4H-SiC [P63mc], Nb on Si's site, 4H polytype, quasi-cubic (k) Si site, charge -1, 2 unpaired electrons; PBEsol (remark: rough, as its electronic state depends on the k-points; sensitive to a small gap between the defect's levels); Nb–C stretching force constant for the 3 nearest C neighbors 13.9 eV/Å²; Nb–C stretching force constant for the 4th nearest C atom 7.0 eV/Å²